Calculated properties

orthorhombic Nb$_{2}$NiSi$_{2}$ in Immm / SevenNet-0 (machine-learned potential) / E$_{f}$ -0.68 eV/atom
Ag2ZnGeSeTe3 in Cm / PET-MAD-S 1.6 (machine-learned potential) (remark: without LO-TO splitting) / maximum zone-center phonon frequency (no LO-TO splitting) 231 cm^-1
rhombohedral Lu$_{2}$NO in R-3m / DFT-HSE06 / lowest ω$_{opt}$(Γ) (< 0 if imaginary) 119.3 cm^-1
tetragonal AgTi$_{4}$Zn in P4/mmm / DFT-PBEsol / ρλ figure of merit for basal-plane transport 17.60 10⁻¹⁶ Ω m² / c-axis resistivity–mean free path product 19.18 10⁻¹⁶ Ω m² / Poisson's ratio from the Hill-averaged bulk and shear moduli 0.311 / polycrystalline longitudinal sound velocity 5.606 km s⁻¹ / transverse elastic wave velocity in the polycrystal 2.935 km s⁻¹ / Debye temperature from elastic constants 386.7 K